DFT results

formula	symmetry	functional	atomic volume [Å^3/atom]
Sn2Mo2SSe7	P3m1	rev-vdW-DF2	22.6